Cs4NiO5 in C2/m / r2SCAN+U / crystallographic density Dx 4.40 g cm⁻³ / energy relative to the most stable decomposition products 50 meV/atom
MgSnN₂ in Pna2₁, No. 33 / PBE / crystallographic density Dx 4.96 g cm⁻³ / energy relative to the most stable decomposition products -22 meV/atom / cohesive energy of the solid 4.14 eV per atom
PtTeCl in P2₁/c, No. 14 / r2SCAN+D4 / crystallographic density Dx 7.68 g cm⁻³ / energy relative to the most stable decomposition products 78 meV/atom
BaPtGe₃ in I4mm, No. 107 / r²SCAN / crystallographic density Dx 8.44 g cm⁻³ / energy relative to the most stable decomposition products -60 meV/atom / cohesive energy of the solid 4.55 eV per atom / DOS(EF) 0.31 per eV per atom
LaYS₄ in P2₁, No. 4 / r2SCAN+rVV10 / crystallographic density Dx 4.59 g cm⁻³ / energy relative to the most stable decomposition products 10 meV/atom / cohesive energy of the solid 5.58 eV per atom
SrPbCu₂O₄ in Imm2, No. 44 / r²SCAN / crystallographic density Dx 7.46 g cm⁻³ / cohesive energy of the solid 4.36 eV per atom / DOS(EF) 0.092 per eV per atom
La₃MnSb₅ in P6₃/mcm, No. 193 / r2SCAN+rVV10 / crystallographic density Dx 7.20 g cm⁻³ / energy relative to the most stable decomposition products 44 meV/atom / cohesive energy of the solid 4.38 eV per atom / DOS(EF) 0.41 per eV per atom
α-Al₂O₃ in R-3c, No. 167 / r²SCAN / crystallographic density Dx 3.99 g cm⁻³ / energy relative to the most stable decomposition products -314 meV/atom / cohesive energy of the solid 6.45 eV per atom [experimental value: density = 4 g/cm³ (hexagonal), cohesive energy = 6.38 eV per atom (rhombohedral, atomization enthalpy at 298 K, thermochemical cycle)]
MgVO₃ in Cm, No. 8 / r²SCAN / crystallographic density Dx 3.87 g cm⁻³ / energy relative to the most stable decomposition products 111 meV/atom / cohesive energy of the solid 5.68 eV per atom
Na₄MnO₂Te₂ in P4₂/mmc, No. 131 / r²SCAN / crystallographic density Dx 2.96 g cm⁻³ / energy relative to the most stable decomposition products 366 meV/atom / cohesive energy of the solid 3.10 eV per atom
Eu₂(SO₄)₃ in C2, No. 5 / r²SCAN / crystallographic density Dx 3.18 g cm⁻³ / energy relative to the most stable decomposition products 43 meV/atom / cohesive energy of the solid 4.85 eV per atom [experimental value: Eu2(SO4)3 (phase not stated): density = 3.997 g/cm³ (296 K, sample not very pure, pycnometry)]
NbCoNi in Imma / r²SCAN / crystallographic density Dx 9.05 g cm⁻³ / energy relative to the most stable decomposition products 71 meV/atom / cohesive energy of the solid 5.38 eV per atom / DOS(EF) 0.94 per eV per atom